| crystal | symmetry | system | functional | surface energy [J/m2] |
|---|---|---|---|---|
| hexagonal Ba3Ta6Si4O26 | P-62m | (0001) facet | DFT-r2SCAN | 0.93 |